DFT results

With r2SCAN, we obtain for the (001) surface of PtGa (Pnma) a work function of 4.3 eV.

Calculations on rhombohedral Sn3Zr9C8(0001) surface (R-3m, #166) with r2SCAN yield a work function of 5.1 eV.

With r2SCAN+rVV10, we obtain for rhombohedral SiB31P32 (R3m, #160) a formation energy of -0.4 eV/atom.

With HSE06+D3, we obtain for monoclinic Mo4Au2S9 (P2_1, #4) a volume of 18 Å³/atom.

With r2SCAN, we obtain for tetragonal CaFeO4 (calcium ferrate(VI)) (I4_1/amd, #141) a volume of 14 Å³/atom.

Calculations on orthorhombic Hf2CdSrO6 (Pmc2_1, #26) with r2SCAN yield a net magnetic moment of 0.0 μB/atom.

Calculations on Re3Al2Si4 (Fmmm) with r2SCAN yield a net magnetic moment of 0.0 μB/atom.

Calculations on hexagonal TiNiTe3 (P6_3mc, #186) with r2SCAN+rVV10 (remark: the magnetic order is undecided) yield a net magnetic moment of 0.0 μB/atom.